First-principles data

formula; symmetry; method; remark; formation energy per atom [eV per atom]; expt.
Co3Fe; Pmmn, no. 59; HSE06; doubtful: it includes the strain energy of another functional's geometry; 0.03; -
Ag2AuGa4; C2/m, no. 12; PET-OMat-S (machine-learned potential); -; -0.06; -
Nb2W2S7Se; P3m1; rev-vdW-DF2; -; -1.02; -
BeZn5S4Te2; R3, no. 146; SCAN; doubtful: it includes the strain energy of another functional's geometry; -0.74; -
MgMnSe2; P-4m2; LDA; doubtful: it includes the strain energy of another functional's geometry; -0.57; -
Nb3WSi2C6; P3m1; MACE-MPA-0 (machine-learned potential); -; 0.09; -
Hg3S2Te; P63mc, no. 186; r²SCAN; -; -0.15; -
MnCoAl4O8; F-43m; r²SCAN; not the ground state; -2.83; -
ZnSnAs2; Amm2, no. 38; PBEsol; -; -0.11; ZnSnAs2 (I-42d): formation enthalpy = -58.6 kJ/mol
ScRh2CoB; P4/mmm, no. 123; mBEEF; doubtful: it includes the strain energy of another functional's geometry; -0.70; -
Cu2ZnSnS2Se2; C2, no. 5; r²SCAN; -; -0.52; -
Zn2Pd3Pt3; Pmmm, no. 47; PBEsol; -; -0.30; -